triclinic C₆H₂₈As₄N₂O₂₀Zn₄ in P-1 was studied in r²SCAN+rVV10 shifted to the HSE06 gap, where its threshold energy for direct absorption of 1 per micrometer equals 5.86 eV, its theoretical absorption onset energy minus bandgap equals 0.51 eV, its threshold energy for direct absorption of 10 per micrometer equals 6.62 eV, its direct contribution to the absorption coefficient at 589 nm equals 0.00 per μm and its limiting efficiency of a 0.5-micrometre-thick solar cell based on the direct absorption spectrum equals 0.0 %. Within DFT-r2SCAN, K3Ag2PdF9 in P-3m1 is found to have a number of electrons in occupied 2p states per F atom of 5.7 and a normalized first moment of the occupied F 2p projected density of states about the VBM of -4.44 eV. Within r²SCAN shifted to the HSE06 gap, hexagonal Na₃La₉O₃(BO₃)₈ in P-62m is found to have a threshold energy for direct absorption of 1 per micrometer of 6.12 eV, a theoretical absorption onset energy minus bandgap of 0.43 eV, a threshold energy for direct absorption of 10 per micrometer of 6.60 eV, a direct contribution to the absorption coefficient at 589 nm of 0.00 per μm and a limiting efficiency of a 0.5-micrometre-thick solar cell based on the direct absorption spectrum of 0.0 %. rhombohedral CsBe₂VCl₈ in R-3 was studied in r²SCAN+U+rVV10, where its shortest Be–Cl bond length equals 1.94 angstrom, its shortest V–Cl bond length equals 2.40 angstrom and its shortest Cs–Cl bond length equals 3.49 angstrom. Within r²SCAN+U+rVV10, rhombohedral Na₂LiVBr₆ in R3 is found to have a density of states effective mass for electrons of 2.6 m0, a 300 K effective density of conduction-band states NC of 1e+20 per cm³, a splitting between the lowest CB and the next like-spin CB of 1.34 eV, an energy separation to the opposite-spin conduction band minimum of 1.29 eV, a hole eff. mass of 5.0 m0 and a DOS effective mass m*_DOS (holes) of 7.5 m0. monoclinic CaLa₃Mg in C2/m was studied in DFT-r2SCAN, where its compression modulus equals 23 GPa. Within DFT-r2SCAN, tetragonal MgAg₄Zn₃ in P4/mmm is found to have a D(EF) of 0.24 per eV per atom. Within r²SCAN+rVV10, hexagonal Y₃Sc₃RuBi₂ in P-62m is found to have a mean Bader charge on yttrium atoms of 1.46 e, a mean Bader charge on scandium atoms of 1.22 e, a mean Bader charge on ruthenium atoms of -3.86 e and a mean Bader charge on bismuth atoms of -2.08 e. Within DFT-r2SCAN, cubic PdPtAgBi in F-43m is found to have a number of electrons in occupied 6s states per Bi atom of 1.8, a centroid of the occupied Bi 6s PDOS (EF = 0) of -11.18 eV, a number of electrons in occupied 6p states per Bi atom of 3.2 and a centroid of the occupied Bi 6p PDOS (EF = 0) of -4.30 eV. Within DFT-r2SCAN, tetragonal Li₄AgGaAl₂ in P-4m2 is found to have a number of electrons in occupied 3p states per Al atom of 2.7 and a centroid of the occupied Al 3p PDOS (EF = 0) of -2.43 eV. Within DFT-r2SCAN, triclinic AgSeO₄ in P-1 is found to have a compression modulus of 28 GPa. tetragonal TiMnGa₂ in P4/mmm was studied in DFT-r2SCAN, where its magnetic moment per atom equals 0.76 μB per atom. Within DFT-r2SCAN, orthorhombic Mg₆AgGa₅ in Cmmm is found to have an interband ε2 at 3 eV of 10 and an interband ε2 at 5 eV of 2.3. monoclinic CaMnGe₂O₆ in C2/c was studied in r²SCAN+U, where its density of states effective mass for electrons equals 0.40 m0, its 300 K effective density of conduction-band states NC equals 6.3e+18 per cm³, its splitting between the lowest CB and the next like-spin CB equals 1.84 eV, its hole eff. mass equals 3.7 m0, its DOS effective mass m*_DOS (holes) equals 5.8 m0 and its valence-band effective DOS at 300 K equals 3.5e+20 per cm³. trigonal KMnSbI₆ in P312 was studied in r²SCAN+U+rVV10, where its Bader volume averaged over K sites equals 22.6 Å3, its Bader volume averaged over Mn sites equals 13.7 Å3, its Bader volume averaged over Sb sites equals 23.1 Å3 and its Bader volume averaged over I sites equals 51.3 Å3. orthorhombic Y₄NiRh₃ in Pmmm was studied in DFT-r2SCAN, where its interband ε2 at 3 eV equals 9.7 and its interband ε2 at 5 eV equals 8.6. tetragonal Y₂MgPt₄Zn₃ in P-4m2 was studied in DFT-r2SCAN, where its mean Bader charge on yttrium atoms equals 1.86 e, its mean Bader charge on magnesium atoms equals 1.57 e, its mean Bader charge on platinum atoms equals -1.44 e and its mean Bader charge on zinc atoms equals 0.16 e. Within r²SCAN+rVV10, Ge3AsP2 in C2/m is found to have an energy above hull (E_hull) of 4 meV/atom, a cohesive energy per atom of 3.75 eV atom⁻¹ and a density of 4.42 g/cm3. Within r²SCAN+rVV10, tetragonal HgGaAlSe₄ in I-4 is found to have a shortest Al–Se bond length of 2.40 angstrom, a shortest Ga–Se bond length of 2.41 angstrom and a shortest Hg–Se bond length of 2.66 angstrom. Within DFT-r2SCAN, tetragonal Sc₃Cu₂Cd in P4/mmm is found to have a scandium 3d density of states at the Fermi energy per eV per scandium atom of 0.85, a copper 3d density of states at the Fermi energy per eV per copper atom of 0.11 and a cadmium 4d density of states at the Fermi energy per eV per cadmium atom of 0.014. orthorhombic LaZn₃ in Pmmn was studied in DFT-r2SCAN, where its worst-axis resistivity scaling figure of merit ρ0 × λ equals 43.3 ×10⁻¹⁶ Ω m². orthorhombic lithium hexachloroiridate(IV) in Pnnm was studied in DFT-r2SCAN, where its magnetization equals 0.061 T. CrSn2F6 in P-1 was studied in r²SCAN+U+rVV10 shifted to the HSE06 gap, where its threshold energy for direct absorption of 1 per micrometer equals 4.09 eV, its theoretical absorption onset energy minus bandgap equals 0.00 eV, its threshold energy for direct absorption of 10 per micrometer equals 4.49 eV, its direct contribution to the absorption coefficient at 589 nm equals 0.00 per μm and its limiting efficiency of a 0.5-micrometre-thick solar cell based on the direct absorption spectrum equals 0.0 %. orthorhombic HfNb₄In in Cmmm was studied in DFT-r2SCAN, where its main component Vzz of the EFG tensor at Hf equals -30.5 ×10²¹ V/m², its quadrupole asymmetry parameter for hafnium equals 0.20, its abs(CQ) for Hf equals 2482 MHz, its highest NQR transition frequency for Hf equals 530 MHz, its main component Vzz of the EFG tensor at In equals -3.71 ×10²¹ V/m² and its quadrupole asymmetry parameter for indium equals 0.87.